{"compound": "rhombohedral TiIrO3", "space_group": "R3", "method": "DFT (LDA)", "remark": "doubtful: it includes the strain energy of another functional's geometry", "formation energy [eV per atom]": -1.96}